Simulation summary

According to LDA, a PdNiZnIn(1 1 0) slab (F-43m, No. 216) (4.3 Å thick layer) has a density of states within about 0.2 eV of the Fermi level of 0.520 states/eV per atom.